P42/nmc tetragonal Hf$_{0.5}$Zr$_{0.5}$O$_2$, La on 12.5% of cation sites, compensating O vacancies on 3.12% of O sites, in-plane cell vectors of the polar phase's (001) plane scaled by -2% biaxial strain, own orientation of lowest energy, one special quasi-random Hf$_{14}$Zr$_{14}$La$_4$O$_{62}$ cell / DFT (PBEsol) (remark: the same calculation in r2SCAN+rVV10 missed its lab check; the tetragonal cell is distorted, and is tetragonal only on average) / energy relative to the monoclinic film: -36.4 meV per formula unit
antipolar orthorhombic Pbca ZrO$_2$ with a gallium cation fraction of 12.5% and a compensating oxygen-vacancy concentration of 3.12% of O sites, in-plane cell vectors of the polar phase's (111) plane scaled by -2% biaxial strain, own orientation of lowest energy, one special quasi-random Zr$_{28}$Ga$_4$O$_{62}$ cell / HSE06 on r2SCAN+rVV10 geometries (remark: not checked against measurements; the monoclinic phase is strongly distorted) / energy relative to the monoclinic film: 44.3 meV per formula unit
polar orthorhombic (Pca21) Hf$_{0.5}$Zr$_{0.5}$O$_2$ with Al on 12.5% of the cation sites and compensating vacancies on 3.12% of the O sites, in-plane cell vectors of the polar phase's (001) plane scaled by -2% biaxial strain, own orientation of lowest energy, one special quasi-random Hf$_{14}$Zr$_{14}$Al$_4$O$_{62}$ cell / HSE06 on r2SCAN+rVV10 geometries (remark: not checked against measurements) / energy relative to the monoclinic film: 74.6 meV per formula unit
antipolar orthorhombic Pbca ZrO$_2$ with a calcium cation fraction of 6.25% and a compensating oxygen-vacancy concentration of 3.12% of O sites, in-plane cell vectors of the polar phase's (001) plane scaled by -2% biaxial strain, own orientation of lowest energy, one special quasi-random Zr$_{30}$Ca$_2$O$_{62}$ cell / HSE06 on r2SCAN+rVV10 geometries (remark: not checked against measurements; the monoclinic phase is strongly distorted) / energy relative to the monoclinic film: -13.6 meV per formula unit